Calculated properties

GAM predicts that ScNiAl<sub>2</sub> [Cmcm] (remark: doubtful: it includes the strain energy of another functional's geometry) has a formation energy of -0.5 eV/atom.
DFT-HSE06 gives Zr<sub>2</sub>MoGe<sub>2</sub> [P4/mbm] a formation energy of -0.8 eV/atom.
mBEEF predicts that SrMo<sub>6</sub>S<sub>8</sub> [R-3] (remark: doubtful: it includes the strain energy of another functional's geometry) has a formation energy of -0.9 eV/atom.
DFT-r2SCAN predicts that Al<sub>3</sub>Sb<sub>2</sub>As [Cmcm] has a formation energy of -0.1 eV/atom.
DFT (LDA) gives SiGeC<sub>4</sub>N<sub>8</sub> [P-43m] (remark: doubtful: it includes the strain energy of another functional's geometry) a formation energy of -0.1 eV/atom.
DFT-HSE06 predicts that Ba<sub>2</sub>Pt<sub>2</sub>Al [R-3m] (remark: doubtful: it includes the strain energy of another functional's geometry) has a formation energy of -0.9 eV/atom.
WC gives LaB<sub>4</sub>C<sub>4</sub> [P-6m2] a formation energy of -0.1 eV/atom.
r²SCAN+rVV10 predicts that Ba2Mg4AgAuSi2 [Amm2] (remark: doubtful: it includes the strain energy of another functional's geometry) has a formation energy of -0.4 eV/atom.
WC gives YAgAl [P-62m] (remark: doubtful: it includes the strain energy of another functional's geometry) a formation energy of -0.5 eV/atom.
PET-OMat-S (machine-learned potential) gives InGa<sub>3</sub>ScAlN<sub>6</sub> [R3] a formation energy of -0.7 eV/atom.
r²SCAN+D3(BJ) gives Zr<sub>3</sub>S<sub>2</sub>Te<sub>3</sub>Se [P1] a formation energy of -1.4 eV/atom.
DFT-PBEsol gives Fe3Co2PtNi6 [P3m1] a formation energy of 0.0 eV/atom.
BLYP gives MgCd<sub>2</sub>SSe<sub>2</sub> [Immm] (remark: doubtful: it includes the strain energy of another functional's geometry) a formation energy of -0.8 eV/atom.
PET-OMat-S (machine-learned potential) gives AgCdInS<sub>3</sub> [Cm] a formation energy of -0.5 eV/atom.
r²SCAN+SOC predicts that TaW<sub>2</sub>Mo [Fm-3m] has a formation energy of -0.1 eV/atom.
DFT-HSE06 predicts that Zr<sub>3</sub>Ti<sub>2</sub>N<sub>5</sub> [I4/mmm] (remark: doubtful: it includes the strain energy of another functional's geometry) has a formation energy of -1.8 eV/atom.
DFT-r2SCAN gives Mg<sub>3</sub>HgTeSe<sub>3</sub> [R3m] a formation energy of -1.1 eV/atom.
PET-OMat-S (machine-learned potential) gives Ti3Fe2Ga [P4/mmm] a formation energy of -0.4 eV/atom.
HSE06+D3(BJ) predicts that a two-dimensional structure of HfTeSe<sub>4</sub> [P2/m] (1 ML) (remark: doubtful: it includes the strain energy of another functional's geometry) has a formation energy of -0.6 eV/atom.
SCAN predicts that Ca<sub>3</sub>Mg<sub>2</sub>NbO<sub>6</sub> [C2] (remark: doubtful: it includes the strain energy of another functional's geometry) has a formation energy of -2.7 eV/atom.
DFT-PBEsol predicts that HfMoO4 [I41/amd] has a formation energy of -2.6 eV/atom.
DFT-r2SCAN predicts that RbSc5Te4Se4 [Cm] has a formation energy of -1.7 eV/atom.
DFT-PBEsol gives Ba<sub>2</sub>La<sub>6</sub>Te<sub>5</sub>S<sub>3</sub> [Imm2] a formation energy of -1.7 eV/atom.
vdW-DF2 gives Hf<sub>5</sub>Zr<sub>2</sub>N<sub>7</sub> [I4/mmm] a formation energy of -1.7 eV/atom.